PBEsol on r²SCAN+rVV10 geometries gives KTaO3 crystallized in a perovskite lattice (+2% biaxial strain in the (001) film plane, Amm2 symmetry, axes of the pseudocubic cell with a ≤ b) (remark: not checked against measurements) an average Born effective charge of K along the a axis of 1.17 e, a mean K BEC along b of 1.17 e, a mean potassium Born dynamical charge along c of 1.16 e, an average Born effective charge of Ta along the a axis of 7.67 e, a mean Ta BEC along b of 7.67 e and a mean tantalum Born dynamical charge along c of 8.51 e.